halite (table salt) | r2SCAN+rVV10 | minimum surface energy among terminations of the (111) plane 0.653 J m⁻²